DFT results

According to LAK on r2SCAN geometries, an O atom (bonded to 2 Ga and 1 Zn; 2.70 Å from the defect) at interstitial H (charge -1; as a hydroxyl; nearest metals Zn at 2.2 Å, Zn at 2.3 Å, Ga at 2.4 Å, Ga at 2.5 Å and Zn at 2.6 Å) in amorphous GaZnO_x (Ga/Zn = 1/1) (remark: such values missed their lab check; a learned potential made the glass; metals trap two of the electrons; includes a lasting rearrangement of the glass; the sign means little, as η is near 1) has a C_Q(¹⁷O) of -4.88 MHz. At the r2SCAN+rVV10 level, β-Si3N4(10-10) with 4.5 NH2 and 4.5 NH per nm², after adsorbing 4.5 HF per nm² (1.32 nm² cell) shows a valence band maximum of the slab's upper half relative to vacuum of -4.75 eV and a local LUMO energy in the slab's upper half (vacuum level as zero) of -0.54 eV. According to HSE06, F substituting for O complexed with Si substituting for Hf (FO–SiHf) in hafnium oxide in Pca21 (charge 0, spin 1/2, on the O site with 3 Hf at a mean 2.10 Å, about C1 symmetry, nucleus: Hf with 7 O at 2.02 to 2.26 Å, 3.39 Å from the atom with the most spin) (remark: this charge is never the stable one; the electron may be partly the host's own; the isotropic part lacks core polarization) has a Hf-177 isotropic HFCC of 15.3 MHz and a dipolar ¹⁷⁷Hf hyperfine coupling constant T (A∥ = a_iso + 2T) of 1.01 MHz. According to r2SCAN+rVV10, the antipolar Pbca phase of HfO2 with La substituted on 6.25% of the cation sites and 1.56% of the O sites vacant for charge compensation (clamped to the polar phase's (001) plane at -1% biaxial strain, in its own lowest orientation, one quasi-random Hf30La2O63 cell) has an average Bader charge per La atom of 2.13 e, an average Bader charge per Hf atom of 2.72 e and an average Bader charge per O atom of -1.36 e. According to PBEsol ΔSCF on HSE06 geometries, a Ga atom (bonded to 4 O at 1.82 to 1.90 Å; 3.2 Å from the defect's centre; 3.5 Å into the amorphous InGaZn4O7 from the interface) at an O vacancy with added N (charge +2; spin moment 1 μB; 0.6 Å into the amorphous InGaZn4O7 from the interface) in a stack of Al2O3 on InGaZn4O7 (both amorphous) (remark: atoms' shifts narrowly missed their lab check; one small model of the interface; includes a wider rearrangement of the stack) has a Ga 2p ΔBE (initial-state part, ref. mean BE inside a-InGaZn4O7 without the defect) of 0.46 eV and a final-state contribution to the Ga 2p core-level shift relative to the mean line inside defect-free amorphous InGaZn4O7 of -0.04 eV. According to TASK, a Si vacancy with added 3 H near the interface of nitrided SiO2 on 4H-SiC(11-20) (2.2 Å into the 4H-SiC from interface 1) (remark: one site in one model; one charge is only metastable; the defect moves or rebonds away from this site; includes a wider rearrangement of the stack; its depth differs with its charge; the same calculation in HSE06 missed its lab check) has an ε(+3/+1) − E_VBM, 4H-SiC of -0.95 eV and an ε(+2/+1) − E_VBM, 4H-SiC of -2.06 eV. At the harmonic transition-state theory on RPBE//rev-vdW-DF2 level, the reaction Ir(EtCp)(CO)2* → Ir(cyclo[C(CHCH3)CHCHCHCH])(CO)2* + H* on Ir(111) precovered with 5.6 CO per nm² (1.61 nm² cell) (remark: any barrier to entering the layer is left out; may be too fast, as any rise to the separated fragments isn't counted) shows a log₁₀ of the reaction probability per gas-surface collision at 300 °C, without blocking by the layer of -21.3. At the PBEsol ΔSCF on HSE06 geometries level, an N atom (bonded to 3 Si at 1.66 to 1.76 Å; 5.3 Å from the defect's centre; 5.4 Å into the amorphous Si3N4 from the interface at the metal face (0001) of Al0.25Ga0.75N) at an N vacancy (charge 0; spin moment 1 μB; 3.7 Å into the amorphous Si3N4 from the interface at the N face (000-1) of Al0.25Ga0.75N) in a stack of Si3N4 on polar-face Al0.25Ga0.75N (remark: atoms' shifts narrowly missed their lab check; one small model of the interface; the carrier is trapped on other atoms nearby) shows a N 1s core-level shift in the initial-state approximation, with respect to the same atom in the absence of the defect of 0.10 eV and a N 1s chemical shift due to final-state effects, relative to the same atom in the defect-free system of -0.01 eV. According to r2SCAN, B substituting for Si complexed with Mg substituting for Si (BSi–MgSi) in 4H-silicon carbide (4H polytype, charge 0, C1 symmetry, local vibrational mode: the 3rd highest of 3, mostly of atoms other than the defect's B, in a phonon gap) (remark: the ground state's spin is unsure) has a fraction of the mode's kinetic energy on a C atom 1.76 Å from the defect's B atom of 0.02. According to PBEsol + non-self-consistent spin-orbit coupling on rescaled r2SCAN geometries, OsAl in Pm-3m (remark: not checked against measurements) has an area-normalized bulk ballistic conductance G_bal/A along [110] at 300 K of 1.25 ×10¹⁵ S/m². According to r2SCAN, HfO2:(Sc,P) in the polar Pca2₁ phase, on 3.12% and 3.12% of cation sites respectively (stress-free, one quasi-random Hf30ScPO64 cell) has an average clamped static dielectric constant of 22.1, a static k value along the long a-axis at fixed strain of 19.2, an ε_22^S (static) of 23.3 and a static dielectric constant parallel to the polarization axis c at constant strain of 23.9. According to r2SCAN, an O atom (bonded to 1 In and 2 Ga; to 1 In and 3 Ga without the defect; 2.95 Å from the defect) at interstitial H (charge -1; as a hydroxyl; nearest metals Ga at 2.2 Å, Ga at 2.3 Å, In at 2.7 Å, Ga at 3.3 Å and Ga at 3.6 Å) in amorphous In-Ga oxide (In:Ga = 1:5) (remark: not checked against measurements; a learned potential made the glass; the structure isn't a minimum in HSE06; it may ionize in a larger cell; metals trap two of the electrons, and in HSE06 such forms are almost never as stable as charge +1; without the cell's charged background, about 0.2 eV higher per unit of positive charge; with the core hole its sign may differ) has an O 1s binding energy shift in the initial-state approximation, relative to the O mean in the pristine film of -0.06 eV and an initial-state O 1s core-level shift (CLS) from the same atom's binding energy in the pristine structure of -0.28 eV.